DFT results

## TlTeOF5 (Cm)
r²SCAN+rVV10 results
net magnetization: 0.00 μB/atom

## Na2C3O7 (No. 4)
r²SCAN results
net magnetization: 0.00 μB/atom

## CaYPdCu (No. 129)
r²SCAN results
net magnetization: 0.00 μB/atom

## B20 cobalt monogermanide
r²SCAN results
remark: the magnetic order is undecided
net magnetization: 0.00 μB/atom

## SrB2Se4 (Cccm)
GGA-PBE results
net magnetization: 0.00 μB/atom

## V5Al2C3 (No. 166)
r²SCAN results
net magnetization: 0.00 μB/atom

## Rb7Br9 (Pccm)
r²SCAN+rVV10 results
net magnetization: 0.00 μB/atom

## KOsO2(OH)2 (No. 4)
r²SCAN results
net magnetization: 0.00 μB/atom

## HfZr2NbAl3 (No. 187)
r²SCAN results
net magnetization: 0.00 μB/atom

## Cr2NiB2 (No. 71)
r²SCAN results
net magnetization: 0.00 μB/atom

## CdB2O4 (C2/c)
r²SCAN+rVV10 results
net magnetization: 0.00 μB/atom

## RbRa2Nb3O10 (No. 8)
HSE results
net magnetization: 0.00 μB/atom

## VZn (No. 123)
r²SCAN results
net magnetization: 0.00 μB/atom

## Rb6Ag2OS (Fm-3m)
HSE results
net magnetization: 0.00 μB/atom

## lithium iodide (No. 15)
GGA-PBE results
net magnetization: 0.00 μB/atom

## ordered NaI0.25Cl0.75 (No. 194)
GGA-PBE results
net magnetization: 0.00 μB/atom

## Ba2CrTaO6 (Fm-3m)
r²SCAN results
net magnetization: 0.00 μB/atom

## PuNi (Fd-3m)
r²SCAN results
net magnetization: 0.00 μB/atom

## BaAl(BO3)F2 (P63/m)
r²SCAN+rVV10 results
net magnetization: 0.00 μB/atom

## CsLa2CuS4 (No. 63)
r²SCAN+rVV10 results
net magnetization: 0.00 μB/atom

## ordered PdTe0.5Se1.5 (No. 1)
r²SCAN results
net magnetization: 0.00 μB/atom

## Zr5S9F2 (C2/m)
r²SCAN results
net magnetization: 0.00 μB/atom

## Sr2InTaO6 (I4/m)
r²SCANh results
net magnetization: 0.00 μB/atom

## YPd2Si2 (P4/nmm)
r²SCAN results
net magnetization: 0.00 μB/atom

## Tb2Pd7Au7 (No. 111)
r²SCAN results
remark: 4f moments left out
net magnetization: 0.00 μB/atom

## BaHgTe (No. 129)
GGA-PBE results
net magnetization: 0.00 μB/atom

## LuIr2Ge (I41/amd)
GGA-PBE results
net magnetization: 0.00 μB/atom

## ScFe6Co6 (No. 12)
r²SCAN results
net magnetization: 2.09 μB/atom

## TlCuS (P213)
r²SCAN+rVV10 results
net magnetization: 0.00 μB/atom

## Tl2TaWO6 (No. 74)
r²SCAN+U results
net magnetization: 0.06 μB/atom

## Ge2SbTe2 (No. 160)
r²SCAN+D4 results
net magnetization: 0.00 μB/atom

## SrFe2Al9 (No. 191)
r²SCAN results
net magnetization: 0.00 μB/atom